Calculated properties

When Ti3SnN2 (space group P63/mmc) is calculated with DFT-r2SCAN, the plasma frequency is 3.75 eV, the root-mean-square Fermi velocity is 3.25 ×10⁵ m/s, the ρλ is 12.8 ×10⁻¹⁶ Ω m², the lowest plasma frequency ωp is 3.68 eV, the maximum plasma frequency is 3.78 eV and the resistivity × MFP along the best axis is 12.5 ×10⁻¹⁶ Ω m².

When Ge2NV4 (space group Pbam) is calculated with DFT-r2SCAN, the plasma frequency is 2.43 eV, the root-mean-square Fermi velocity is 2.42 ×10⁵ m/s, the ρλ is 21.5 ×10⁻¹⁶ Ω m², the lowest plasma frequency ωp is 1.94 eV, the maximum plasma frequency is 3.12 eV and the resistivity × MFP along the best axis is 13.6 ×10⁻¹⁶ Ω m².

When Sc4PS3 (space group Cmmm) is calculated with DFT-r2SCAN, the plasma frequency is 4.79 eV, the root-mean-square Fermi velocity is 6.00 ×10⁵ m/s, the ρλ is 13.7 ×10⁻¹⁶ Ω m², the lowest plasma frequency ωp is 4.45 eV, the maximum plasma frequency is 5.08 eV and the resistivity × MFP along the best axis is 12.5 ×10⁻¹⁶ Ω m².

When AuCuMgRh (space group F-43m) is calculated with DFT-r2SCAN, the plasma frequency is 5.18 eV, the root-mean-square Fermi velocity is 8.21 ×10⁵ m/s and the ρλ is 15.1 ×10⁻¹⁶ Ω m².

When RuS6V3 (space group P-1) is calculated with DFT-r2SCAN, the plasma frequency is 0.74 eV, the root-mean-square Fermi velocity is 1.15 ×10⁵ m/s, the ρλ is 113 ×10⁻¹⁶ Ω m², the lowest plasma frequency ωp is 0.55 eV, the maximum plasma frequency is 0.88 eV and the resistivity × MFP along the best axis is 87.2 ×10⁻¹⁶ Ω m².

We ran DFT-r2SCAN on La6N2Se3S (space group C2/m) and found that its plasma frequency is 2.93 eV, its root-mean-square Fermi velocity is 4.42 ×10⁵ m/s, its ρλ is 26.3 ×10⁻¹⁶ Ω m², its lowest plasma frequency ωp is 2.18 eV, its maximum plasma frequency is 3.28 eV and its resistivity × MFP along the best axis is 21.2 ×10⁻¹⁶ Ω m².

When GaIn7Sn4 (space group C2/m) is calculated with DFT-r2SCAN, the plasma frequency is 6.10 eV, the root-mean-square Fermi velocity is 9.02 ×10⁵ m/s, the ρλ is 12.8 ×10⁻¹⁶ Ω m², the lowest plasma frequency ωp is 5.43 eV, the maximum plasma frequency is 6.76 eV and the resistivity × MFP along the best axis is 10.9 ×10⁻¹⁶ Ω m².

When L12 CrPd3 is calculated with DFT-r2SCAN, the plasma frequency is 4.79 eV, the root-mean-square Fermi velocity is 3.19 ×10⁵ m/s and the ρλ is 7.82 ×10⁻¹⁶ Ω m².